DFT results

With DFT (r2SCAN), we obtain for S2 Se1 Zr2 in C2/m, no. 12 an average Bader charge of Zr of 1.90 e, an average Bader charge of Se of -1.18 e and an average Bader charge of S of -1.31 e.
With DFT (r2SCAN), we obtain for As7 Rh12 Y2 in P-3, no. 147 an average Bader charge of Y of 1.81 e, an average Bader charge of Rh of -0.27 e and an average Bader charge of As of -0.06 e.
Calculations on Li8CoN3 in C2/m with DFT (r2SCAN) yield an average Bader charge of Li of 0.85 e, an average Bader charge of Co of -0.05 e and an average Bader charge of N of -2.25 e.
Calculations on RbLiCu<sub>2</sub>(SO<sub>4</sub>)<sub>2</sub>(OH)·H<sub>2</sub>O in Cm, no. 8 with r²SCAN+U yield an average Bader charge of Rb of 0.90 e, an average Bader charge of Li of 0.90 e, an average Bader charge of Cu of 1.04 e, an average Bader charge of H of 0.63 e, an average Bader charge of S of 4.05 e and an average Bader charge of O of -1.39 e.
With DFT (r2SCAN), we obtain for Ba4 F6 O1 in P6<sub>3</sub>mc, no. 186 an average Bader charge of Ba of 1.65 e, an average Bader charge of O of -1.40 e and an average Bader charge of F of -0.86 e.
With DFT (r2SCAN), we obtain for Cd1 Pd2 Yb2 in P4/mbm, no. 127 an average Bader charge of Yb of 1.38 e, an average Bader charge of Pd of -1.23 e and an average Bader charge of Cd of -0.30 e.
With DFT (r2SCAN), we obtain for Sc2 Zn2 Zr1 in P4/mbm, no. 127 an average Bader charge of Sc of 1.41 e, an average Bader charge of Zr of 0.34 e and an average Bader charge of Zn of -1.58 e.
With r²SCAN+rVV10, we obtain for P3 Sb1 Se9 in Cc, no. 9 an average Bader charge of Sb of 0.92 e, an average Bader charge of P of 0.45 e and an average Bader charge of Se of -0.25 e.
With DFT (r2SCAN), we obtain for FeGa2Se4 in P-42m an average Bader charge of Fe of 0.95 e, an average Bader charge of Ga of 1.07 e and an average Bader charge of Se of -0.77 e.
With DFT (r2SCAN), we obtain for Fe7 Ga2 La3 in R-3m, no. 166 an average Bader charge of La of 1.13 e, an average Bader charge of Fe of -0.36 e and an average Bader charge of Ga of -0.42 e.
With DFT (r2SCAN), we obtain for Ni8 Pd1 in I4/mmm, no. 139 an average Bader charge of Ni of 0.05 e and an average Bader charge of Pd of -0.40 e.
Calculations on In1 Pd8 Sr3 in R3m, no. 160 with DFT (r2SCAN) yield an average Bader charge of Sr of 1.33 e, an average Bader charge of Pd of -0.55 e and an average Bader charge of In of 0.41 e.
Calculations on La3RhCu in P21/c with DFT (r2SCAN) yield an average Bader charge of La of 1.04 e, an average Bader charge of Rh of -1.71 e and an average Bader charge of Cu of -1.40 e.
With DFT (r2SCAN), we obtain for Pt8Ge in I4/mmm an average Bader charge of Pt of -0.11 e and an average Bader charge of Ge of 0.86 e.
Calculations on K2 Nb2 O7 Ra1 in I4/mmm, no. 139 with DFT (r2SCAN) yield an average Bader charge of K of 0.85 e, an average Bader charge of Ra of 1.62 e, an average Bader charge of Nb of 2.82 e and an average Bader charge of O of -1.28 e.
With r²SCAN+U, we obtain for CaTi2O(PO4)2 in Pnma an average Bader charge of Ca of 1.69 e, an average Bader charge of Ti of 2.11 e, an average Bader charge of P of 3.89 e and an average Bader charge of O of -1.52 e.
Calculations on Au1 Ga2 Mg2 in C2/m, no. 12 with DFT (r2SCAN) yield an average Bader charge of Mg of 1.57 e, an average Bader charge of Au of -2.13 e and an average Bader charge of Ga of -0.50 e.
Calculations on Mg5Au4Zn4 in I4/m with DFT (r2SCAN) yield an average Bader charge of Mg of 1.57 e, an average Bader charge of Au of -2.11 e and an average Bader charge of Zn of 0.14 e.
Calculations on Al1 Ga2 V6 in P-1, no. 2 with DFT (r2SCAN) yield an average Bader charge of V of 0.26 e, an average Bader charge of Ga of -0.72 e and an average Bader charge of Al of -0.13 e.
With DFT (r2SCAN), we obtain for Ga1 Ni1 Sc4 in P2<sub>1</sub>/m, no. 11 an average Bader charge of Sc of 1.27 e, an average Bader charge of Ni of -2.69 e and an average Bader charge of Ga of -2.39 e.
Calculations on Mn2 Pt9 W1 in P4/mmm, no. 123 with DFT (r2SCAN) yield an average Bader charge of W of 1.45 e, an average Bader charge of Mn of 1.11 e and an average Bader charge of Pt of -0.41 e.
With r²SCAN+rVV10, we obtain for Tl4LaY3Te8 in R-3m an average Bader charge of Tl of 0.50 e, an average Bader charge of La of 1.71 e, an average Bader charge of Y of 1.86 e and an average Bader charge of Te of -1.16 e.
Calculations on Ag2 O7 S2 in P-1, no. 2 with DFT (r2SCAN) yield an average Bader charge of Ag of 0.81 e, an average Bader charge of S of 3.97 e and an average Bader charge of O of -1.36 e.
With DFT (r2SCAN), we obtain for C1 Sn1 Ti3 in Cmcm, no. 63 an average Bader charge of Ti of 1.25 e, an average Bader charge of Sn of -1.51 e and an average Bader charge of C of -2.22 e.